Calculated properties

clean (110) surface of GaSb by HSE06 ΔSCF on r2SCAN+rVV10 geometries (remark: the substrate's Sb line converged slowly; its calibration, in a metal, may not carry over) -> Sb 3d5/2 binding energy (interior line, about 5 Å deep, referenced to the vacuum level, calibrated to one measured line) 532.44 eV
gaseous triethylantimony (SbEt3), Sb atom (bonded to 3 C), isolated molecule by RPBE ΔSCF on r2SCAN+rVV10 geometries (remark: its lab check passed, but lacked some of these elements; its calibration, in a metal, may not carry over) -> Sb 3d5/2 ionization potential (IP, relative to vacuum, aligned to one experimental line) 533.90 eV
gaseous tris(trimethylsilyl)antimony (Sb(SiMe3)3), Sb atom (bonded to 3 Si), isolated-molecule calculation by PBEsol ΔSCF on r2SCAN+rVV10 geometries (remark: its lab check passed, but lacked some of these elements; its calibration, in a metal, may not carry over) -> Sb 3d5/2 ionization potential (IP, relative to vacuum, aligned to one experimental line) 533.05 eV